DFT results

DD-r²SCAN predicts that an oxygen vacancy paired with an oxygen vacancy in zircon-type ZrSiO4 (ground-state structure at each charge state q) (remark: not checked against measurements) has a lowest of the three principal elastic dipole components, charge +4, Fermi level pinned to the VBM (positive = lattice dilation) of 0.8 eV, a P_2 (principal elastic dipole components ordered P_1 ≤ P_2 ≤ P_3, positive = expansive), q = +4, E_F = E_VBM of 6.9 eV and a maximum eigenvalue of the elastic dipole tensor P_ij for q = +4 and E_F = E_VBM (positive = expansive) of 15.4 eV.

r2SCAN predicts that Sb replacing Cu at the peak of the γ-surface path for a 1/6[11-2] displacement on (111) in copper (Fm-3m) has an antimony Bader net charge at the nearest site to the fault plane of 0.08 e, a nearest-neighbor distance of Sb on the site nearest the fault plane of 2.576 Å, a QTAIM charge of Sb at a site remote from the fault of 0.08 e, a Sb nearest-neighbour distance far from the fault plane of 2.606 Å and a defect relaxation volume away from the fault, in the bulk-like region of 11.5 Å³.

r²SCAN+rVV10 predicts that Ti-substituted wurtzite Al0.75Sc0.25N (cation-site fraction 12.5%) with compensating cation vacancies (cation-site fraction 4.17%) (zero pressure, single Al28Sc12Ti6N48 SQS realization, lowest switching path found with all atoms free to move independently, 48 f.u.) (remark: the saddle is unconfirmed) has a V‡ per cation site of 21.68 Å³, a ratio of lattice constants c/a at the transition state of 1.261 and a calculated E_gap (at the transition state) of 1.6 eV.

optB88-vdW//rev-vdW-DF2 gives Cp(ads) → cyclo[CCHCHCHCH](ads) + H(ads) on CoSi2(110) (Co/Si termination) (remark: not checked against measurements) a reaction energy with each species adsorbed separately of 0.40 eV.

LAK + defect scattering theory gives scandium at a substitutional site in iridium (Fm-3m) (remark: spin-orbit coupling would change it) a dρ_0/dc (c → 0) of 3.48 μΩ cm per at.%.

HISS gives chlorine substituting for oxygen in amorphous gallium zinc oxide with Ga:Zn = 1:1 (3-fold O site, pre-defect distances 1.84/1.86 Å to Ga and 1.94 Å to Zn) (remark: a learned potential made the glass; not checked against measurements; one site in one model) an O vacancy filling energy relative to ½Cl2 (q = 0 empty, q = +1 filled, E_F at the CBM, negative if exothermic) of -0.91 eV and an O vacancy filling energy relative to ½Cl2 (q = +2 empty, q = +1 filled, E_F at the CBM, negative if exothermic) of -2.68 eV.

PBE0-D3(BJ)//ωB97X-D3(BJ) gives the pre-reaction complex for the gas-phase abstraction reaction Al(CH3)2Cl + CH3 → Al(CH2)(CH3)Cl + CH4 (spin-1/2 state) (remark: not checked against measurements) an enthalpy relative to the separated reactants at 298 K of -33.0 kJ/mol.

LDA predicts that polar orthorhombic (Pca21) HfO2 with Ce on 6.25% of the cation sites (clamped to the polar phase's (001) plane at -3% biaxial strain, in its own lowest orientation, one quasi-random Hf30Ce2O64 cell) (remark: not checked against measurements) has a pseudocubic short-axis length of 4.856 Å, an intermediate pseudocubic lattice parameter of 5.044 Å and a largest of the three pseudocubic cell lengths of 5.262 Å.